Calculated properties

Calculations on Cs2CoBr2F2 (C2/m) with r2SCAN+U+rVV10 yield an average on-site plus induced spin moment μ_s per Co of 3 μB.
With r2SCAN, we obtain for VCoP (Pnma, orthorhombic) (remark: With all its spins parallel, the crystal lies 33 meV per spin above this order in r2SCAN, which is far less than in the model. So its spins don't follow the model, and none of these values can be relied on) an average on-site plus induced spin moment μ_s per V of 1.53 μB.